compound  case  method  remark  κph at T = 200 K [W/(m K)]  κph at T = 400 K [W/(m K)]  κph at T = 600 K [W/(m K)]
3C-silicon carbide  Sb atom occupying a Si lattice site (Sb(Si)), charge +1, no free-carrier scattering, 1e20 defects/cm³  PBEsol (partly with r²SCAN force constants) + T-matrix and Boltzmann transport  the same calculation in r2SCAN missed its lab check on dopants that give free carriers; the defect's scattering is probably a little low; may not be converged in the phonon mesh; from a small supercell, whose images affect the defect strongly  254  154  110